Task: estimate the transition-state theory on ωB97M-V//r2SCAN+rVV10 result for trichloro(cyclopentadienyl)hafnium adsorbed on a full inhibitor layer of aniline (bound by aniline + OH* → C6H6N* + H2O; 4.2 per nm²) on a-HfO2 with a surface OH coverage of 6.7 per nm² (1.19 nm² cell, gas at 10 Pa) (remark: not checked against measurements; one patch of a glass that a learned potential made; with estimated vibrations).
Answer: log10 of the equilibrium fractional coverage by the intact molecule, ignoring reactions (250 °C) -8.1

Task: estimate the transition-state theory on rev-vdW-DF2//r2SCAN+rVV10 result for the reaction CoCp2 → C10H9Co* + H* (by C-H scission; CoCp2 = bis(cyclopentadienyl)cobalt) at a full inhibitor layer of butanethiol (bound by BuSH → C4H9S* + ½ H2; 5.7 per nm²) on clean ruthenium (0001) surface (1.57 nm² cell, gas at 10 Pa) (remark: not checked against measurements; a structure isn't fully relaxed; from a constrained structure, not a true saddle; the inhibitors move aside, over an unknown barrier; with estimated vibrations).
Answer: Arrhenius activation energy of the reaction from the adsorbed state (250 °C) 4.96 eV, log10 of the rate constant of the reaction from the adsorbed state in s⁻¹ (250 °C) -36.1 and log10 of the reaction probability per collision (250 °C) -48.4